{"formula": "rhombohedral Pa2O5", "sg": "R-3m, no. 166", "case": "temperature: 300", "xc": "Boltzmann equation in r2SCAN", "average lattice thermal conductivity at 300 K (r2SCAN) [W/(m·K)]": 7.6, "300 K lattice thermal conductivity (LTC) in the lowest-κ direction from r2SCAN Boltzmann transport calculations [W/(m·K)]": 6.92, "highest-to-lowest directional ratio of lattice thermal conductivity κl at 300 K obtained by solving the BTE with r2SCAN force constants": 1.14, "mean relative phonon linewidth at 300 K (BTE, r2SCAN) [%]": 2.51, "fraction of the phonon thermal conductivity carried by interband tunneling at 300 K (r2SCAN BTE) [%]": 7.62}